Simulation summary

| Formula | Symmetry | System | Method | Remark | Result |
|---|---|---|---|---|---|
| ZrNiGe (100) surface | P4/nmm | thickness t = 13.3 Å | PBEsol | - | γ_surf 2.29 J m-2 |
| As14Au2Te19 | P1 | middle pair | r2SCAN+rVV10 | - | shortest Au–Au distance 4.251 Å |
| FeTi2Si2 (010) surface | C2/m | thickness t = 3.7 Å | HSE06 | - | calculated band gap E_g 0.00 eV |
| MgZn3STe3 | Pm | - | SOGGA | - | directional harmonic mean hole mass ⟨1/m_h*⟩⁻¹ 0.236 m_e; Voigt–Reuss–Hill shear modulus 20.58 GPa; aggregate Young's modulus Y (VRH) 54.39 GPa; Poisson's ratio (Hill) 0.321; speed of sound (longitudinal, polycrystalline) 3.956 km/s; speed of sound (shear waves, polycrystal) 2.030 km/s |
| Y2Ge2Bi | P4/mbm | Cd at the Bi position (Cd_Bi), 1 in every 6 substituted | PBEsol | - | electronic DOS in a window of about ±0.4 eV centered on the Fermi energy 0.489 states/eV per atom |
| Nb2MnPd | P4/mmm | Pt at the Pd position (Pt_Pd), 1 in every 8 substituted | BEEF-vdW | - | electronic DOS in a window of about ±0.4 eV centered on the Fermi energy 0.865 states/eV per atom |
| Ca2PtSi | R3m | Au at the Pt position (Au_Pt), 1 in every 7 substituted | PBEsol | doubtful | substitution energy 0.84 eV |
| BaMn3O6 | C2/m | - | r2SCAN | not the ground state | electronic DOS in a window of about ±0.4 eV centered on the Fermi energy 0.159 states/eV per atom; DOS spin polarization near E_F 99.51 %; largest atomic spin magnetic moment 3.349 μ_B |